Computed values

DFT-LDA gives calcium digermanide (CaGe₂) (space group #139) (remark: doubtful: it includes the strain energy of another functional's geometry) an energy relative to the P63mc phase of 175.1 meV/atom.
GGA-PBE gives Mo₃CrN₄ (space group #164) (uniaxially strained by +1.6% along [11̄00]) a DOS within ~0.2 eV of EF of 0.580 states/eV per atom.